First-principles data

## Sr₃As₂P (P6̄2m, hexagonal)
DFT (PBEsol) results
G_VRH: 26.84 GPa
E_VRH: 67.27 GPa
stiffness matrix element C11: 79.22 GPa
stiffness matrix element C12: 32.65 GPa
stiffness matrix element C13: 27.41 GPa
stiffness matrix element C33: 75.65 GPa